Simulation summary

Compound  Space group  System  Method  Result
Lu(NH2)3  R-3c  -  HSE06  magnetic moment 0.0 μB/atom
BrSeTa  C2/m  -  vdW-DF-cx  exfoliation energy 19.2 meV/Å²
Ca2O8Pd3  C2/m  He_i defect  r2SCAN  change of the cell's net moment with one He atom added 0.00 μB
HgLi6S8Si3Te2  C2  -  r2SCAN  volume 22 Å³/atom
La2Ru2Tm3 (100) surface  P-1  -  PBEsol  surface energy 1.0 J/m2
Ba2CaSnTe4  Pmc21  -  HSE06  computed band gap 2.0 eV
Cs4CaH4S  I4/m  -  r²SCAN+rVV10  shear modulus 9 GPa; Young's modulus 23 GPa
Mo5N29Ti25  P4  -  r2SCAN  magnetic moment 0.0 μB/atom
O17Ti9  Cm  -  r2SCAN  largest atomic moment 0.45 μB; magnetisation 0.06 T; size of the spin polarisation at Fermi level 61 %
N2PoTh2  I4/mmm  -  HSEsol  volume 22 Å³/atom
Ba3N2O12Si6  Cm  -  r2SCAN  volume 15 Å³/atom
Ni3O4  Cmmm  -  r2SCAN  volume 10 Å³/atom